Computed values

## noncentrosymmetric orthorhombic Pca2₁ polymorph of Hf0.5Zr0.5O2, 0% biaxially strained (111) film, disorder represented by a single Hf16Zr16O64 SQS, concerted polarization flip, polar and spacer layers exchanging roles
r²SCAN+rVV10 results
average anion displacement during polarization switching, measured against the cations: 0.574 Å
effective charge of an anion over its travel: -1.96 e

## indium zinc oxide (amorphous, 1 In per 1 Zn), O atom (neighbours Zn at 1.92 Å (which has 4 O), Zn at 1.95 Å (4 O), Zn at 1.97 Å (3 O), In at 2.28 Å (6 O); 3.37 Å from the defect) at an O vacancy (charge +1; the missing O was bonded to 1 In and 2 Zn; nearest metals Zn at 1.7 Å, Zn at 2.0 Å, In at 2.4 Å, In at 3.4 Å and Zn at 3.6 Å)
LAK on r²SCAN geometries results
remark: not checked against measurements; a learned potential made the glass; the structure isn't a minimum in HSE06; it may ionize in a larger cell; this form is never the stable one in HSE06
oxygen-17 isotropic hyperfine coupling (HFC): -41.3 MHz
smallest-magnitude principal component of the oxygen-17 hyperfine interaction: -32.1 MHz
intermediate-magnitude principal value of the ¹⁷O hyperfine tensor: -32.3 MHz
principal value of A(¹⁷O) with the largest magnitude: -59.6 MHz

## Ru adatom on Ni(100)
RPBE results
ΔE for adatom–surface atom exchange: -0.329 eV

## electron-impact cracking of ZrCl(NH2)3 gas to Zr(NH2)3⁺ + Cl + 2e⁻
PBE0-D3(BJ)//ωB97X-D3(BJ) results
remark: not checked against measurements
thermodynamic energy threshold E_thr at 0 K: 10.89 eV

## Si(100)-(2×1), with one F on each dimer atom, etch step (*Si)2(*SiF)SnF + HF(g) → (*Si)(*SiF)SnF2 + *SiH (HF breaking the Sn-Si back bond; Sn in place of the reacting Si atom), 1.18 nm² cell
r²SCAN+rVV10 results
zero-point energy term ΔZPE in the reaction barrier from the adsorbed state: -0.15 eV
ZPE correction to ETS (referenced to the separated reactants): -0.08 eV
ZPE correction to E_ads (before reaction): 0.08 eV
zero-point energy difference, product minus isolated reactants: 0.00 eV

## shorted ferroelectric capacitor with P4mm KNbO3(001) meeting the terminal Rh plane of RhAl(001) at both interfaces, 17 cation layers, NbO2-terminated, CsCl-type RhAl strained to match the film, abrupt interfaces, single domain
r²SCAN+rVV10 results
remark: not checked against measurements
average out-of-plane polar displacement of cations relative to anions in the bulk: 0.14 Å

## hydroxylated alpha-Al2O3 (0001) carrying 15.3 × 10¹⁴ bridging OH/cm², band of the O-H stretch of hydrogen-bonded OH bonded to two Al (the highest in wavenumber of 3 such; one mode per cell) at the reacting site after the step O-H* + MoF6 → O-MoF5* + HF, 1.4 nm² surface cell
GGA-PBEsol results
remark: the product may have lower forms
average interatomic distance in the bonds that stretch: 0.971 Å

## aminobenzene on an otherwise adsorbate-free Pd(111) facet, associative (non-dissociative) adsorption at 0.95 nm⁻²
rev-vdW-DF2 results
remark: the same calculation in r2SCAN+rVV10 missed its lab check
energy of adsorption, negative when adsorption is favorable: -2.22 eV

## the aqueous equilibrium [Sn(OH)5(H2O)]⁻ ⇌ [Sn(OH)6]²⁻ + H⁺
ωB97M-V/C-PCM//B3LYP-D4 with no outer waters and a literature proton hydration energy results
remark: the same calculation in ωB97M-V/SMD missed its lab check
pKa (25 °C): 13.9

## a-InGaZnO4 model prepared by cooling at 270 K/ps, O atom (neighbours Ga at 1.86 Å (which has 4 O), In at 2.16 Å (5 O), Zn at 2.18 Å (4 O), In at 2.18 Å (4 O); 2.62 Å from the defect) at an O vacancy holding one H (charge +1; as H on metal; the missing O was bonded to 2 In and 1 Zn; nearest metals Zn at 1.9 Å, In at 2.1 Å, In at 2.3 Å, Ga at 3.2 Å and Ga at 3.3 Å)
r²SCAN ΔSCF results
remark: not checked against measurements; a learned potential made the glass; without the cell's charged background, about 0.2 eV higher per unit of positive charge
O 1s binding energy relative to the average for oxygen in the defect-free film: 0.36 eV

## Cu (Fm-3m, cubic), C–vacancy complex, C coordinated by 5 Cu
r²SCAN results
nearest C–Cu separation: 1.90 Å
off-center displacement of C from the vacancy at the nearest ideal Cu site: 1.51 Å

## Ge(100)-(2×1) with one H on each dimer atom and adsorbed TaCl5, associative (non-dissociative) adsorption at 0.78 nm⁻²
r²SCAN+rVV10 results
minimum Ta-H distance between adsorbate Ta and surface H: 1.99 Å
largest Ta-Cl bond length change, adsorbed minus free molecule: 0.068 Å

## extra F atom at an interstitial site in an m-HfO2(010) stack between TiN(001) electrodes, O-enriched by 7.5 per nm², 0.6 Å from the outermost electrode layer at interface 1, areal density 9.4×10¹³ cm⁻²
r²SCAN results
remark: one site in one model; includes a wider rearrangement of the stack; not checked against measurements
E_form (EF = electrode Fermi level, μ referenced to molecular F2): -2.72 eV

## one H2O molecule on free-standing pristine monolayer InSe
transition-state theory on RPBE-D3(0) on r²SCAN+rVV10 geometries results
remark: not checked against measurements; bonds of the sheet break open; rough, by a factor of ten or more; no tunnelling
log10(rate/s⁻¹) for single-pore barrier crossing from the gas (p = 1 bar, T = 25 °C): -28.1
log10(rate/s⁻¹) for single-pore barrier crossing from the gas (p = 1 bar, T = 400 °C): -10.0

## gaseous Ta(NtBu)⁻, triplet, anion of: (tert-butylimido)tantalum
r²SCAN-D4//ωB97X-D3(BJ) results
remark: the singlet is spin-contaminated, so the true gap is probably about twice this
singlet–triplet electronic energy gap (ES − ET): 0.12 eV

## t-ZrO2 (100) slab in vacuum (P42/nmc, 7 cation layers), clean slab, indexed to a 3.6 × 3.6 × 5.2 Å bulk cell
r²SCAN+rVV10 results
remark: not checked against measurements; the k-mesh can miss a band edge
ionisation energy I (mean of top and bottom faces): 5.69 eV
Eea averaged over the two sides: 1.87 eV
computed band gap (counting any surface states): 3.82 eV

## 3C-SiC (F-43m), Ta on C's site, charge +3, Ta relaxed off the site, like an interstitial beside a vacancy, no free-carrier scattering, 1e20 defects/cm³
r²SCAN + T-matrix and Boltzmann transport results
remark: this method missed its lab check on dopants that give free carriers; the defect's scattering is probably a little low; may not be converged in the phonon mesh
κ_lat at 300 K with the defect modeled as a pure force-constant perturbation: 193 W/m·K

## Ni4YSi (Cmmm, orthorhombic), top surface (100), transport within that plane at right angles to [001], monocrystalline, completely diffuse boundary scattering, cell chosen with a < b
r²SCAN + a Boltzmann size-effect model results
remark: not checked against measurements; its bulk resistivity comes from a calculation that missed its lab check
295 K resistivity of a square nanowire, 5 nm × 5 nm cross-section: 29.1 micro-ohm cm
295 K resistivity of a square nanowire, 10 nm × 10 nm cross-section: 20.3 micro-ohm cm
295 K resistivity of a square nanowire, 20 nm × 20 nm cross-section: 15.8 micro-ohm cm

## Ga2O3 in the amorphous phase, O atom (bonded to 3 Ga; 3.31 Å from the defect) at interstitial H (charge +1; as a hydroxyl; nearest metals Ga at 2.3 Å, Ga at 2.4 Å, Ga at 2.5 Å, Ga at 2.7 Å and Ga at 3.1 Å)
LAK on r²SCAN geometries results
remark: such values missed their lab check; a learned potential made the glass
C_Q (e²qQ/h) of ¹⁷O: 5.31 MHz

## a-SiO2 slab with 4.1 surface OH per nm², reaction O-H* + Ru(EtCp)2 → O-Ru(EtCp)* + EtCpH (Ru(EtCp)2 = bis(ethylcyclopentadienyl)ruthenium) at a full inhibitor layer of CF3COOH (bound by CF3COOH + OH* → C2O2F3* + H2O; 3.4 per nm²), surface cell area 1.45 nm²
r²SCAN+rVV10 results
remark: not checked against measurements; a higher saddle may lie on the way; crowded by its periodic images; from a constrained structure, not a true saddle; one patch of a glass that a learned potential made; the slab has a lower form
activation barrier relative to the adsorbed state: 3.37 eV

## thermal ALD of Rh on Rh(111) from RhCl3, then CH3CH2OH, doses: 10 Pa for 2 s then 100 Pa for 10 s, with 5 s purges
a mean-field microkinetic model on r²SCAN+rVV10//rev-vdW-DF2 (worse than guessing on published processes) results
remark: this model missed its lab check; the slab's lower magnetic state isn't used; no growth of Rh; that may be false, as this functional puts deposition too far uphill
net number of Rh atoms deposited per unit area per cycle at 100 °C: 0.00 atoms/nm²
net number of Rh atoms deposited per unit area per cycle at 200 °C: 0.00 atoms/nm²

## Mg (I4/mmm)
HSE06 results
remark: not checked against measurements; the lattice has imaginary phonons at 295 K in one or more functionals
AFS (sum of spin-up and spin-down): 39.0 Å⁻²
average Fermi velocity: 14.3 ×10⁵ m/s
g(EF), electronic density of states per atom at the Fermi level: 0.401 states/(eV atom)

## amorphous InGaZnO_x (In/Ga/Zn molar ratio 1/2/1), O atom (bonded to 1 Ga and 3 Zn; 3.62 Å from the defect) at interstitial H (charge +1; as a hydroxyl; nearest metals Ga at 2.4 Å, Ga at 2.4 Å, Zn at 2.4 Å, Ga at 2.7 Å and Zn at 2.8 Å)
HSE06 on r²SCAN geometries results
remark: such values missed their lab check; a learned potential made the glass
C_Q (e²qQ/h) of ¹⁷O: -2.31 MHz

## BF2(NH3)⁺ → F⁺ + BF(NH3) in the gas phase
ωB97M-V//ωB97X-D3(BJ) results
remark: not checked against measurements; a structure keeps a stray imaginary mode; a ligand is only loosely held, with no true bond
energy of dissociation at 0 K: 17.61 eV